Computed values

orthorhombic Ti13Nb3 (Amm2, No. 38) by r2SCAN+SOC -> near-Fermi-level density of states (DOS, window half-width ≈ 0.4 eV) 1.305 states/eV per atom
Mg3AuAg2, (101) slab, ~9 Å thick ({310} of the parent cubic lattice), outermost Ag replaced by Cd by TM -> calculated band gap 0.00 eV
cubic TiRuCoGe (F-43m, No. 216), (110) facet, film thickness 8.4 Å by WC -> vacuum work function 4.42 eV
monoclinic Ag2GeTe3 (Cm, No. 8), neutral Te on the Ge site, vs. pure elements, 30 atoms/cell by SevenNet-0 (machine-learned potential) -> E_form 0.47 eV
trigonal SrCa3Cu4 (P3m1, No. 156), (11-20) facet, film thickness 4.2 Å by HISS -> calculated band gap 0.00 eV
monoclinic W2Se3Te (Pm, No. 6), two-dimensional crystal, thickness of 2 layers by r2SCAN+D3(BJ) (remark: doubtful) -> vacuum work function 5.25 eV
rhombohedral In3GaSe3S (R3m, No. 160), neutral S on the Se site (site 3 of 3), 32-atom host supercell by PBEsol+D3(BJ) -> calculated max. energy gap near EF 0.418 eV, calculated occupied-unoccupied gap 0.418 eV
trigonal Mn2Ga2Se5 (P-3m1, No. 164), two-dimensional crystal, 1 layer thick by rVV10 (remark: not the ground state; doubtful) -> spin polarization around the Fermi energy -0.53 %
trigonal InAl3PAs3 (P3m1, No. 156), (11-20) facet, film thickness 8.1 Å by LDA (remark: doubtful: it includes the strain energy of another functional's geometry) -> surface energy per unit area 0.74 J/m2
trigonal Ta2WSe2Te4 (P3m1, No. 156) by OFR2 -> near-Fermi-level density of states (DOS, window half-width ≈ 0.4 eV) 0.564 states/eV per atom
hexagonal Hf5Si3 (P63/mcm, No. 193), Sb dopant on a Hf site (15-fold site), 1 of 20 replaced by PBEsol -> substitutional energy 2.73 eV
orthorhombic Cu2HgSiS4 (Pmn21, No. 31), vanadium dopant on a Cu site, 1 of 8 replaced by r²SCAN -> total spin moment per cell 2.074 μ_B, maximum site-projected spin moment 2.315 μ_B
Sc4GeO8 (C2/m), (100) surface, 10.1 Å film by r²SCAN -> E_vac − E_CBM 4.19 eV
monoclinic TiNi2Si6 (C2/m, No. 12) by HSE06 -> calculated band gap 0.00 eV
NiCu2Al2, (0001) film, about 10 Å thick (on the ordered crystal's own axes), with Mg for the outermost Al by WC (remark: doubtful) -> maximum site-projected spin moment 0.000 μ_B
trigonal Sc3CuAg2Se6 (P-31m, No. 162) by HSE06 -> calculated band gap 1.37 eV
Sc2Pt3CuSi4 (P-4m2), neutral Si interstitial, 40-atom cell, from the pure elements by MACE-MPA-0 (machine-learned potential) -> E_form 2.34 eV
tetragonal GdPtSi (I41md, No. 109), (110) facet, film thickness 11.6 Å by r²SCAN -> vacuum work function 3.83 eV
Zr3AlC2 MAX phase (P63/mmc, No. 194), Zn dopant on an Al site, 1 of 6 replaced by HSE06 -> near-Fermi-level density of states (DOS, window half-width ≈ 0.4 eV) 0.272 states/eV per atom
ZnIn8, (100) slab, ~10 Å thick ({110} of the parent cubic lattice), outermost In replaced by Al by PBEsol -> near-Fermi-level density of states (DOS, window half-width ≈ 0.2 eV) 0.506 states/eV per atom
cubic NbW2 (Fd-3m, No. 227), Hf dopant on a Nb site, 1 of 8 replaced by PBEsol -> near-Fermi-level density of states (DOS, window half-width ≈ 0.4 eV) 0.903 states/eV per atom
cubic Ru9Zn7Sb8 (Fm-3m, No. 225) by rev-vdW-DF2 (remark: doubtful: it includes the strain energy of another functional's geometry) -> ΔHf -0.15 eV atom⁻¹
tetragonal La3AuZn2 (P4/mmm, No. 123), (110) facet, film thickness 7.9 Å by PET-OMAD-S (machine-learned potential) -> surface energy per unit area 0.74 J/m2
tetragonal FeCoPd2As2 (P-4m2, No. 115) by r²SCAN (remark: doubtful) -> magnetization M 0.17 μB per atom